Computed values

alpha-quartz silicon dioxide, Zr on the Si site paired with the O self-interstitial (Zr<sub>Si</sub>–O<sub>i</sub>), total magnetization (μB): 2 for q = +2, 1 for q = +1 by r2SCAN meta-GGA (remark: it has rearranged away from the named sites; one vibration describes it poorly; from an extrapolated curve; such values missed their lab check) -> Huang–Rhys factor S for relaxation in charge state +2 from the geometry of charge state +1 62
gallium(III) nitride, Ga vacancy defect paired with a F interstitial defect (Vac<sub>Ga</sub>–F<sub>i</sub>), total magnetization (μB): 0 for q = -2, 1 for q = -3 by DD-r2SCAN (remark: a lower electronic state was found; one charge is never the lowest (negative U); one vibration describes it poorly; such values missed their lab check) -> Huang–Rhys factor S for relaxation in charge state -2 from the geometry of charge state -3 77, effective phonon frequency ħΩ for charge state -2 in the -2/-3 configuration coordinate diagram 29 meV, effective phonon frequency ħΩ for charge state -3 in the -2/-3 configuration coordinate diagram 33 meV